Calculated properties

crystal  case  functional  formation enthalpy [eV per atom]
Al₃TeSeS  nanosheet  MACE-MPA-0 (machine-learned potential)  -0.65